Computed values

At the r2SCAN+rVV10 level, (Ba, Ta):HfO₂, antipolar orthorhombic Pbca, Ba/(all cations) = 6.25%, Ta/(all cations) = 12.5% (no applied stress, one SQS realization with cell contents Hf₂₆Ta₄Ba₂O₆₄) shows a mean net Bader charge of Ta of 3.02 e, a mean net Bader charge of Hf of 2.73 e, a mean net Bader charge of Ba of 1.53 e and a mean net Bader charge of O of -1.34 e.